Simulation summary

[transition-state theory on rev-vdW-DF2//r2SCAN+rVV10] amorphous SiO2 surface with an OH density of 4.1 nm⁻², reaction O-H* + RuCpEt(CO)2 → O-Ru(C5H5)(CO)2* + C2H6 (RuCpEt(CO)2 = dicarbonyl(cyclopentadienyl)(ethyl)ruthenium) at a full inhibitor layer of bis(dimethylamino)dimethylsilane (bound by SiMe2(NMe2)2 + H* → SiC4H12N* + C2H7N; 2.1 per nm²), 1.45 nm² supercell, gas pressure 10 Pa (remark: not checked against measurements; a structure isn't fully relaxed; from a constrained structure, not a true saddle; one patch of a glass that a learned potential made; the final products' energy is unknown; the slab has a lower form; with estimated vibrations): common logarithm of the net per-site reaction rate in s⁻¹ at 150 °C, competition from other reactions ignored = -37.1, common logarithm of the net per-site reaction rate in s⁻¹ at 250 °C, competition from other reactions ignored = -30.2, common logarithm of the net per-site reaction rate in s⁻¹ at 350 °C, competition from other reactions ignored = -25.6